r2SCAN meta-GGA gives CdHPd (space group P4/mmm, tetragonal) an elastic shear modulus of 31 GPa and an elastic modulus of 85 GPa.
r2SCAN meta-GGA predicts that BCu2S4Y (space group I-42m, tetragonal) has a computed Eg of 0.3 eV.